According to CCSD(T)//PBE0-D3(BJ), the gas-phase reaction Sc(SiH3)Cl2 → ScCl2 + SiH3 (remark: not checked against measurements) has a ΔH_diss(298 K) of the bond of 234.6 kJ mol⁻¹.
According to r2SCAN on HSE06 geometries, the C-vacancy pair (CN–VN) in wurtzite AlN in #186 (charge -1, spin 1/2, about Cs symmetry, nucleus: Al with 3 N at 1.89 to 1.91 Å, 3.07 Å from the atom with the most spin) has a ²⁷Al C_Q of 5.10 MHz and a spin density integrated over the atom's Voronoi cell of 0.160 electrons.
According to ωB97M-V/C-PCM//B3LYP-D4, aqueous-phase scission of the zirconium–oxygen bond in Zr(OH)3-OZr(OH)3 (a molecular model for ZrO2) by H2SO4 (1 M pre-complexed etchant, +3 explicit H2O, new metal-ligand bond forms first) (remark: this method missed its lab check; in ωB97M-V/SMD it lies below a neighboring minimum, so is no barrier from that side; includes the metal's uptake of water; the metal may hold too few waters; forms with a further bridge, which can be much lower, were left out) has a relative Gibbs energy of TS2 (hydrogen transfer, 25 °C, separated reactants as zero) of -171.6 kJ mol⁻¹.
According to PBEsol ΔSCF on r2SCAN+rVV10 geometries, a surface Ti atom (bonded to 5 N, and to Cl of the adsorbate; 0.1 Å above the adsorbate-free surface's top heavy atom) beside adsorbed atomic Cl on clean (100)-oriented TiN surface (coverage 0.86 × 10¹⁴ cm⁻²) (remark: its lab check passed, but had no case like this) has a titanium 2p3/2 core-electron binding energy shift (ΔCEBE) from the same level in the substrate of 0.43 eV.
At the DFT (r2SCAN) level, Mn replacing Si (MnSi) in alpha-Si3N4 (Wyckoff position 6c, coordinated by 4 N at an average distance of 1.74 Å) shows a local magnetic moment on the Mn atom in charge state -1, within its PAW sphere of 3.55 μB and a local magnetic moment on the Mn atom in charge state -2, within its PAW sphere of 4.28 μB.
According to ωB97X-D3(BJ), the transition state of the gas-phase abstraction ReCl5 + H → ReCl4 + HCl (quartet path) has an imaginary frequency magnitude of 4589 cm-1, an overall charge on the first reactant's atoms by Hirshfeld (stockholder) partitioning of -0.01 e and a spin density summed over the first reactant's atoms of 2.36.
According to r2SCAN+rVV10, the band of the Si-O stretch of OH bonded to Hf and Si (mixed with the motion of the slab's own bonds; one mode per cell) at the reacting site after the step Hf-O-H* + HfCl4 → Hf-O-HfCl3* + HCl (earlier: HfCl4 binds at O-H and loses Cl as HCl, then H2O replaces the grafted group's Cl with OH, releasing HCl (three times)) on α-cristobalite SiO2(101) with 4.9 single silanols per nm² (1.6 nm² cell) (remark: the product may have lower forms) has a bond length averaged over the stretching bonds of 1.686 Å and a bond-parallel Cartesian force constant k_∥ between the two bonded atoms of 17.4 eV/Å².
At the r2SCAN+SOC level, Hf2Pd2In in P4/mbm (remark: not checked against measurements; the lattice has imaginary phonons at 295 K in one or more functionals) shows a ρ₀λ product along a (constant mean free path approximation) of 34.9 ×10⁻¹⁶ Ω m², a (ρ₀λ)_c, constant mean free path of 8.17 ×10⁻¹⁶ Ω m² and a direction-averaged ρ₀λ product (constant mean free path approximation) of 16.7 ×10⁻¹⁶ Ω m².
At the DFT (PBEsol) level, a single Mo adatom at a densely packed step edge of Ta(110) shows a step-foot site energy referenced to the terrace of -1.244 eV.
According to RPBE//rev-vdW-DF2, the reaction Co(iPr-dad)2* → Co(iPr-dad)* + iPr-dad* on Al/Co-terminated CoAl(110) (iPr-dad: 1,4-diisopropyl-1,4-diazabutadiene) (remark: DFT didn't follow the whole path) has an apparent activation energy relative to the gas-phase reactant of 1.27 eV.
According to LAK ΔSCF on r2SCAN geometries, an O atom (neighbours Ga at 1.84 Å (which has 5 O), Zn at 1.88 Å (4 O), In at 2.09 Å (5 O); 2.75 Å from the defect) at interstitial H (charge -1; as H on metal; nearest metals In at 1.9 Å, In at 1.9 Å, Ga at 3.2 Å, Ga at 3.2 Å and Zn at 3.3 Å) in reduced-density amorphous InGaZnO4 (ρ = 4.75 g cm⁻³) (remark: not checked against measurements; a learned potential made the glass; usually not the lowest form at this charge; includes a lasting rearrangement of the glass; without the cell's charged background, about 0.2 eV higher per unit of positive charge) has an O 1s core-level shift (CLS) from the mean O binding energy in the pristine film of -0.79 eV.
At the r2SCAN+rVV10 level, Sc-substituted polar orthorhombic Hf0.75Zr0.25O2 with Sc on 6.25% of cation sites and 1.56% of the O sites vacant to compensate it (fully relaxed, single Hf23Zr7Sc2O63 SQS) shows an effective coordination number of scandium of 6.2, a mean bond length around Sc of 2.137 Å, an effective coordination number of hafnium of 6.7, a mean bond length around Hf of 2.127 Å, an effective coordination number of zirconium of 6.7 and a mean bond length around Zr of 2.145 Å.
According to DFT (r2SCAN), a substitutional fluorine impurity (F_O) in amorphous In2O3 (on a fourfold-coordinated O site with In neighbors at 2.17, 2.18, 2.29 and 2.37 Å in the defect-free host) (remark: a learned potential made the glass; not checked against measurements; one site in one model) has a reaction energy ΔE for V_O (charge +2) + ½F2 → filled site (charge +1) with E_F at the conduction band minimum (negative if favourable) of -3.52 eV.
At the DFT (r2SCAN) level, interstitial H in amorphous In-Ga-Sn-Zn oxide (In:Ga:Sn:Zn = 2:1:1:2) (charge state -1, OH group bound to Zn (1.94 Å) and In (2.04 Å) through O, H···O distance to the next O 1.47 Å) (remark: a learned potential made the glass; this method's wavenumbers just missed their lab check) shows a harmonic wavenumber of the O–H stretching mode of 2540 cm-1, a bond length d(O-H) of 1.024 Å and a Bader charge of H of 0.61 e.
At the r2SCAN+rVV10 on rescaled r2SCAN geometries level, vacancy-trapped hydrogen in cubic V in #229 (H in 5-fold V coordination) (remark: run without spin, though r2SCAN would give the crystal moments) shows an interstitial H–vacancy binding energy without zero-point correction (positive = attractive) of 0.34 eV and a H–vacancy binding energy (relative to interstitial H, positive for attraction, with r2SCAN ZPE correction) of 0.41 eV.
According to B2GP-PLYP-D3(BJ)//ωB97X-D3(BJ), the gas-phase dissociative ionization e⁻ + RuO2F → RuO2⁺ + F + 2 e⁻ (remark: not checked against measurements) has a thermodynamic energy threshold E_thr at 0 K of 14.25 eV.